Simulation summary

Crystal; Case; Method; Remark; ¹¹⁵In nuclear quadrupole coupling constant (C_Q) [MHz]; Quadrupolar asymmetry parameter ηQ
underdense amorphous InGaZnO4 of density 5.53 g/cm³; "In atom (bonded to 5 O; 3.84 Å from the defect) at interstitial H (charge -1; as a hydroxyl; nearest metals Zn at 2.4 Å, Zn at 2.5 Å, Zn at 2.6 Å, In at 3.3 Å and Ga at 3.4 Å)"; DFT-r2SCAN; "such values missed their lab check, which had only other elements; a learned potential made the glass; it may ionize in a larger cell; metals trap two of the electrons, and in HSE06 such forms are almost never as stable as charge +1; includes a lasting rearrangement of the glass"; 273; 0.68